DFT results

Compound, Space group, System, Functional, Result
antifluorite Rb₂Se, -, (110) in-plane biaxial strain of +0.8%, PBE+D3(BJ), ΔE vs. the undeformed cell 0.424 meV atom⁻¹; mean in-plane stress (negative in compression) 0.196 GPa
HfZrGe₂O₈, P2, +2.25% [010]/[001] shear strain, PET-OMAD-S (machine-learned potential), ΔE vs. the undeformed cell 0.828 meV atom⁻¹; shear stress 1.053 GPa
KCuH₃, I4/mcm, (001) in-plane biaxial strain of +3%, DFT (PBE), ΔE vs. the undeformed cell 2.531 meV atom⁻¹; mean in-plane stress (negative in compression) 1.260 GPa
CoNiAl₂, Pm, (001) in-plane biaxial strain of -0.8%, PET-OMat-S (machine-learned potential), ΔE vs. the undeformed cell 1.517 meV atom⁻¹; mean in-plane stress (negative in compression) -2.513 GPa
Cd2ZnCl6, -, "sheet, +2.4% biaxial strain in its plane", DFT-LDA, ΔE vs. the undeformed cell 5.586 meV atom⁻¹; mean in-plane stress (σ_xx + σ_yy)/2 (negative in compression) 1.174 N/m
Zn₄SnSiO₈, I4̄, (110) in-plane biaxial strain of -1.5%, r2SCAN meta-GGA, ΔE vs. the undeformed cell 3.133 meV atom⁻¹; mean in-plane stress (negative in compression) -2.659 GPa
GaAl₂P₂As, Cm, (001) in-plane biaxial strain of +2%, GFN1-xTB (tight binding), ΔE vs. the undeformed cell 7.871 meV atom⁻¹; mean in-plane stress (negative in compression) 2.728 GPa
CaBaHfZrO₆, Pm, uniaxially strained by +2% along [100], SevenNet-0+D3(BJ) (machine-learned potential), ΔE vs. the undeformed cell 2.805 meV atom⁻¹; longitudinal stress in uniaxial tension (+) or compression (−) 3.101 GPa
Ni3Sn2Bi2, C2/m, -1% biaxial strain in the (010) plane, r2SCAN meta-GGA, ΔE vs. the undeformed cell 1.591 meV atom⁻¹; mean in-plane stress (negative in compression) -1.394 GPa
δ′-NbN, P6₃/mmc, uniaxially strained by +3% along [0001], MACE-MPA-0 (machine-learned potential), ΔE vs. the undeformed cell 13.04 meV atom⁻¹; longitudinal stress in uniaxial tension (+) or compression (−) 12.97 GPa
KSnO₃, P4mm, +5.4% [100]/[001] shear strain, PET-MAD-S 1.6 (machine-learned potential), ΔE vs. the undeformed cell 3.826 meV atom⁻¹; shear stress 1.398 GPa
Pb2SnSSe2, Immm, +0.75% uniaxial strain along [100], DFT (PBEsol), ΔE vs. the undeformed cell 0.266 meV atom⁻¹; longitudinal stress in uniaxial tension (+) or compression (−) 0.443 GPa